Simulation summary

Ca1 In2 Te4 in I422, (001) plane strained biaxially by -4.5% | PET-OMAD-S (machine-learned potential) | strain energy per atom: 24.12 meV atom⁻¹ | avg. in-plane stress (+ = tension): -2.827 GPa
Ag2 Al1 Zn5 in Pbam, (010) plane strained biaxially by +1% | r²SCAN | longest Zn bond length in the first coordination shell: 2.871 Å | out-of-plane strain ε_⊥ for the (010) orientation: -1.083 %
Al3 Ca2 Ga5 in P2 | HSE12+SOC (remark: doubtful: it includes the strain energy of another functional's geometry) | energy relative to the ordered C222 structure: 46.26 meV atom⁻¹
In1 La4 Pd5 in P4/mmm | SevenNet-l3i5 (machine-learned potential) | G_H: 7.70 GPa | Young's modulus (Voigt–Reuss–Hill average): 22.27 GPa | single-crystal elastic constant C11: 89.09 GPa | single-crystal elastic constant C12: 57.07 GPa | single-crystal elastic constant C13: 57.21 GPa | single-crystal elastic constant C33: 100.0 GPa
alpha-AgSbS2 in C2/c, started as Cc | LDA | relative energy vs. the C2/c polymorph: 0.000 meV atom⁻¹
SnPtSe4 in C2/m | LDA | strong-absorption onset (α = 10 μm⁻¹): 1.105 eV | reflectance at 589 nm: 48.00 % | real part of the complex refractive index at 589 nm: 4.211 | k (589 nm): 2.289 | real part of the complex refractive index at 193 nm: 1.745 | k (193 nm): 2.194
Cu2 Ni1 Ti1 in P4/nmm | PBEsol | bulk modulus B_0: 170 GPa
Ac4 Ge1 I4 Si1 in P2/m, (001) plane strained biaxially by +2.4% | rev-vdW-DF2 | calculated smallest valence-to-conduction band gap at the same k-point: 0.509 eV
BaSrAgBi in F-43m | PET-MAD-S 1.6 (machine-learned potential) | ΔE_f: -0.76 eV per atom
ScO2 in I41/amd | LDA | cell volume per atom: 13.3 A^3/atom
Co1 Pd5 Pt2 in I4/mmm, FM spin arrangement | BEEF-vdW | total magnetic moment per atom: 0.53 μ_B/atom
Fe5Co2Ni in Cmm2, -2% uniaxial strain along [100] | PET-OMat-S (machine-learned potential) | strain energy per atom: 1.060 meV atom⁻¹ | applied uniaxial stress (σ > 0 for tension): -1.545 GPa